MnCo4Al2Cd in Pmmm, lattice fixed to that of MnCo4Al2In / r2SCAN / calculated energy gap: 0.0 eV
TlPrCdSe3 in Cmcm / HSE06 (remark: doubtful) / calculated energy gap: 2.4 eV
YGe2TaO8 in I-4m2 / PBEsol / calculated energy gap: 3.6 eV
Co3Ga in Pm-3m, +1% (001) biaxial strain / PBEsol+SOC / calculated energy gap: 0.0 eV